First-principles data

CoCu2 (I4/mmm, tetragonal) by MEAM (force field) => B_0 159 GPa
Ba2SnRuO6 (Fm-3m, cubic) by PBE => V/N 14.0 A^3/atom
Fe2CoPtNi4 (Pmmm), +0.75% shear strain between [100] and [010] by PBEsol => net magnetic moment μ 1.28 μB per atom
ordered SrPd2AsSb0.5P0.5 (P4mm, tetragonal), under biaxial strain of +1.6% in the (100) plane by PBEsol => DOS within ~0.2 eV of E_F 0.445 states/eV per atom, strain energy E_s 4.944 meV/atom, average of the two in-plane principal stresses (tension taken as positive) 2.411 GPa
Ir6Li6Zn2SnGe (Fmm2) by LDA => DOS within ~0.4 eV of E_F 0.422 states/eV per atom
GeSi2N4 (Pm, monoclinic), under biaxial strain of -1.5% in the (010) plane by HSE06@PBE => calculated E_g^dir 5.307 eV
LuPdZnAl (F-43m) by MACE-MPA-0 (machine-learned potential) => ΔH_f -0.63 eV atom⁻¹
BP, two-dimensional crystal by PBEsol => average two-dimensional elastic modulus E_2D 136.2 N/m
CaNiZnF6 (P-31c) by PBE+U => V/N 13.3 A^3/atom
TaPbS2 (P6_3/mmc, hexagonal) by revTPSS (remark: doubtful: it includes the strain energy of another functional's geometry) => ΔH_f -0.87 eV atom⁻¹
ZnSiN2 (P3m1, trigonal) by PBEsol => effective mass of electrons 0.21 m_e
ordered Ba0.5Sr0.5ZrO3 (Amm2, orthorhombic), under biaxial strain of +1.5% in the (001) plane by PBEsol => effective mass of electrons 0.52 m_e